DFT results

SG4 predicts that GaAl3As2Sb2 (No. 160) has a theoretical highest occupied to lowest unoccupied eigenvalue gap of 0.000 eV.